Compound  Space group  System  Theory  Volume per atom [A^3/atom]
ScAg2Sb  P4/mmm, No. 123  -  r2SCAN  20
Y3Ru2Ni  P4/mmm, No. 123  -1% biaxial strain parallel to (110)  SevenNet-0 (machine-learned potential)  20